With hybrid DFT (HSE06), we obtain for the O interstitial at the SiO2/Si0.5Ge0.5(001) interface (Si0.5Ge0.5 strained to Si) (Si0.5Ge0.5 side of interface 2 at 0.9 Å, 1 Ge + 1 Si bonded (q = 0) and 2 Si bonded (q = -2)) (remark: one site in one model; one charge is only metastable; its rebonding leaves an atom further out short of a bond; its depth differs with its charge; this method missed its lab check) a 0/-1 trap level above the Si0.5Ge0.5 valence band edge of 1.61 eV, a trap level (0/-1) below EC of Si0.5Ge0.5 of -0.88 eV, a thermodynamic charge-state transition energy (0/-1) measured from the valence band top of amorphous SiO2 of 6.29 eV, a separation between the amorphous SiO2 conduction-band edge and the 0/-1 trap level, EC − Et of 1.18 eV, a 0/-2 trap level above the Si0.5Ge0.5 valence band edge of 1.23 eV and a trap level (0/-2) below EC of Si0.5Ge0.5 of -0.49 eV.